Computed values

Crystal; Symmetry; Theory; Remark; Volume [Å³ per atom]
intermetallic Fe₄Zn₃; I4/mmm; r²SCAN; doubtful; 12.7
ordered Au₄Si₀.₅Ge₀.₅O₄; P4̄; GGA-PBEsol; -; 15.3
intermetallic Sr₃AgIn; Cmcm; r²SCAN+D3(BJ)-ATM; -; 35.7
intermetallic BaZn₂Al₅; Immm; GGA-PBEsol; -; 19.6
Cd₂Zn₄S₅Te; P3; r²SCAN; -; 22.7
intermetallic Zr₃RhGa₅; P6̄2m; r²SCAN; -; 17.2
intermetallic SrRhZn; P4/nmm; r²SCAN; -; 23.6
CaEuPBr; P2/m; MACE-MPA-0 (machine-learned potential); -; 28.9
PdPt₂Si₂ (palladium platinum silicide); P4/mbm; r²SCAN; -; 14.4
Ba₃Hf₂O₇ (barium hafnium oxide); I4/mmm; GGA-PBEsol; -; 15.4
HfZrTiVTe₈; Cm; rev-vdW-DF2; -; 27.6
VWO₅ (vanadium tungsten oxide); P1; PET-OMat-S (machine-learned potential); -; 13.4
intermetallic Mg₂Au₃Ag₄; C2/m; PET-OMat-S (machine-learned potential); -; 17.8
CuGaBr₄ (copper gallium bromide); C2; PET-OMat-S (machine-learned potential); -; 32.6
NbWS4; Cm; rev-vdW-DF2; -; 18.4
intermetallic Sr₅Ca₂; C2/c; PET-OMAD-S (machine-learned potential); -; 48.5
ordered Mg₀.₁Zn₀.₃Cd₀.₆S₀.₂Te₀.₈; P1; GGA-PBEsol; doubtful: it relaxed to a cell whose proportions differ from the given one's by over 8%; 29.9
CaAu₄P₂ (calcium gold phosphide); P4₂/mnm; GGA-PBEsol; -; 18.5
LiMgLa₂Au₄Zn₄; C2/m; r²SCAN; -; 20.1
intermetallic BaNi₃Ga₂; P1̄; r²SCAN; -; 18.6
intermetallic Fe₃Pd₅; P4/mmm; EAM (force field); -; 13.7
intermetallic BaSrMg₅Ag₅; Pmmm; r²SCAN; -; 24.0
SiTe; Cmc2₁; DFT-LDA; doubtful: it relaxed to a cell whose proportions differ from the given one's by over 8%; 26.4
intermetallic TaPt₂Pd; Pmmn; r²SCAN; -; 15.4